{"compound": "orthorhombic HfO₂ (hafnium oxide)", "space_group": "#29", "system": "Mo substituting for Hf, Δμ_i = 0 for all elements, relative to the elemental phases", "method": "HSE06", "remark": "a hybrid suits this metal reservoir poorly; not checked against measurements", "ΔE_f(q = -2) with the Fermi energy at the VBM [eV]": 15.02, "ΔE_f(q = -3) with the Fermi energy at the VBM [eV]": 20.46, "ΔE_f(q = -4) with the Fermi energy at the VBM [eV]": 26.01}
{"compound": "the reaction SiCl2I2* → SiCl2I* + I* on Ni/Si-terminated NiSi(111)", "method": "rev-vdW-DF2", "Si-I separation at the saddle point for the dissociating bond [angstrom]": 2.59, "rigid-slab imaginary frequency at the first-order saddle point, given as a positive number [1/cm]": 32, "total net Bader charge of the adsorbed species in the TS geometry [e]": -0.16, "ΔE_ZPE‡ for the forward reaction [eV]": -0.02}
{"compound": "beta-Si₃N₄", "space_group": "#176", "system": "C substituting for Si, charge 0, Cs symmetry, local vibrational mode: the 2nd highest of 3, in a phonon gap", "method": "r²SCAN", "remark": "its lab check passed, but had no case like this; may lie within the host's longitudinal optical band", "harmonic wavenumber [1/cm]": 770, "harmonic vibrational wavenumber after ¹²C → ¹³C isotopic substitution of the defect's C [1/cm]": 762}
{"compound": "amorphous In-Ga-Zn-O (In:Ga:Zn = 1:1:2)", "system": "O atom (bonded to 1 Ga and 2 Zn; 3.35 Å from the defect) at interstitial H (charge -1; as H on metal; nearest metals Zn at 1.5 Å, In at 2.0 Å, In at 3.3 Å, Zn at 3.6 Å and In at 3.7 Å)", "method": "LAK on r²SCAN geometries", "remark": "such values missed their lab check; a learned potential made the glass; usually not the lowest form at this charge; includes a lasting rearrangement of the glass", "¹⁷O QCC (C_Q) [MHz]": 6.16}